We ran r²SCAN on Mn2GaSe4 (Fd-3m) and found that its net magnetization is 1.28 Bohr magnetons per atom.